DFT results

According to SevenNet-l3i5+D3(BJ) (machine-learned potential), B8 BaO (uniaxial strain ε = -2.4% along [1-100]) has an energy difference ΔE with respect to the unstrained lattice of 2.989 meV atom⁻¹ and a uniaxial stress (+ tensile, − compressive) of -1.872 GPa.
According to optB88-vdW, GaAlAsSb (P3m1) (+1% biaxial strain in the (0001) plane) has an energy difference ΔE with respect to the unstrained lattice of 2.182 meV atom⁻¹ and a mean biaxial stress (tension positive) of 1.257 GPa.
According to EAM (force field), FePtPdNi (Pmmm) (-1.2% equibiaxial strain in (001)) has an energy difference ΔE with respect to the unstrained lattice of 2.079 meV atom⁻¹ and a mean biaxial stress (tension positive) of -2.213 GPa.
At the SevenNet-0 (machine-learned potential) level, Zr2CSn MAX phase (-1.5% equibiaxial strain in (0001)) shows an energy difference ΔE with respect to the unstrained lattice of 4.083 meV atom⁻¹ and a mean biaxial stress (tension positive) of -2.464 GPa.
At the MEAM (force field) level, Fe3Co3Ni4 (P4mm) (uniaxial strain ε = -1% along [001]) shows an energy difference ΔE with respect to the unstrained lattice of 0.766 meV atom⁻¹ and a uniaxial stress (+ tensile, − compressive) of -2.153 GPa.
According to LAK, ordered ZrGe0.5Si0.5S (P-4m2) (-1.6% equibiaxial strain in (001)) has an energy difference ΔE with respect to the unstrained lattice of 8.448 meV atom⁻¹ and a mean biaxial stress (tension positive) of -4.562 GPa.
According to revPBE, B2 NiAl (-1.5% equibiaxial strain in (001)) (remark: doubtful) has an energy difference ΔE with respect to the unstrained lattice of 1.909 meV atom⁻¹.
At the PET-OMat-S (machine-learned potential) level, Pb6S3SeTe2 (P2/m) (-1.5% equibiaxial strain in (001)) shows an energy difference ΔE with respect to the unstrained lattice of 2.424 meV atom⁻¹ and a mean biaxial stress (tension positive) of -0.839 GPa.
At the PBE level, Hf4CN3 (C2/m) (-3% equibiaxial strain in (001)) (remark: doubtful) shows an energy difference ΔE with respect to the unstrained lattice of 39.66 meV atom⁻¹.
At the PET-OMat-S (machine-learned potential) level, Sc2LuAlO6 (P-6m2) (+3% [0001] uniaxial strain, lateral dimensions fixed) shows an energy difference ΔE with respect to the unstrained lattice of 8.147 meV atom⁻¹ and a uniaxial stress (+ tensile, − compressive) of 6.906 GPa.
At the PBE level, NaNbO3 (Amm2) (uniaxial strain ε = -2% along [010]) shows an energy difference ΔE with respect to the unstrained lattice of 3.075 meV atom⁻¹ and a uniaxial stress (+ tensile, − compressive) of -3.800 GPa.
According to PET-OMat-S (machine-learned potential), Co3Ni2Si10 (C2/m) (+2% [001] uniaxial strain, lateral dimensions fixed) has an energy difference ΔE with respect to the unstrained lattice of 3.512 meV atom⁻¹ and a uniaxial stress (+ tensile, − compressive) of 4.160 GPa.
At the rigid-ion Morse (force field) level, ordered Mg0.2Zn0.8O (Cm) (-0.5% equibiaxial strain in (100)) shows an energy difference ΔE with respect to the unstrained lattice of 0.313 meV atom⁻¹ and a mean biaxial stress (tension positive) of -0.857 GPa.
At the CHGNet 0.3.0 (machine-learned potential) level, alpha-GeTe (R3m) (+0.8% equibiaxial strain in (11-20)) shows an energy difference ΔE with respect to the unstrained lattice of 0.212 meV atom⁻¹ and a mean biaxial stress (tension positive) of 0.147 GPa.
At the LDA level, Sn2PtS5Se (P3m1) (uniaxial strain ε = +1% along [0001]) (remark: doubtful: it includes the strain energy of another functional's geometry) shows an energy difference ΔE with respect to the unstrained lattice of 0.760 meV atom⁻¹.
At the PET-OMAD-S (machine-learned potential) level, Mg2Cd3ZnTe6 (C222) (+1% uniaxial strain along [100]) shows an energy difference ΔE with respect to the unstrained lattice of 0.246 meV atom⁻¹ and a uniaxial stress (+ tensile, − compressive) of 0.246 GPa.
According to PET-MAD-S 1.6 (machine-learned potential), ordered InP0.5As0.5 (I-42d) (uniaxial strain ε = +0.5% along [001]) has an energy difference ΔE with respect to the unstrained lattice of 0.185 meV atom⁻¹ and a uniaxial stress (+ tensile, − compressive) of 0.322 GPa.
At the PET-OMAD-S (machine-learned potential) level, RhCu3 (Cmmm) (+1.5% biaxial strain in the (001) plane) shows an energy difference ΔE with respect to the unstrained lattice of 4.481 meV atom⁻¹ and a mean biaxial stress (tension positive) of 3.932 GPa.
At the PET-OMAD-S (machine-learned potential) level, ordered Sn0.5Ge0.5 (Imm2) (uniaxial strain ε = +3.6% along [010]) shows an energy difference ΔE with respect to the unstrained lattice of 6.823 meV atom⁻¹ and a uniaxial stress (+ tensile, − compressive) of 2.017 GPa.
At the PBE level, Ru2GeSi (P21) (-1.5% uniaxial strain along [010]) shows an energy difference ΔE with respect to the unstrained lattice of 1.633 meV atom⁻¹ and a uniaxial stress (+ tensile, − compressive) of -2.543 GPa.
According to MACE-MPA-0 (machine-learned potential), ScTaO4 (Cmmm) (-3.6% equibiaxial strain in (001)) has an energy difference ΔE with respect to the unstrained lattice of 36.58 meV atom⁻¹ and a mean biaxial stress (tension positive) of -14.00 GPa.
According to EAM (force field), body-centered cubic Ta ([110]–[001] shear strain: +3.38%) has an energy difference ΔE with respect to the unstrained lattice of 5.657 meV atom⁻¹ and a shear stress component of 3.010 GPa.
According to r2SCAN, Cs2TaNbO6 (Pmm2) (-2.4% biaxial strain in the (001) plane) has an energy difference ΔE with respect to the unstrained lattice of 13.06 meV atom⁻¹ and a mean biaxial stress (tension positive) of -4.771 GPa.
At the PBE level, RbLiTa2O6 (Amm2) (-3% biaxial strain in the (001) plane) shows an energy difference ΔE with respect to the unstrained lattice of 26.15 meV atom⁻¹ and a mean biaxial stress (tension positive) of -10.61 GPa.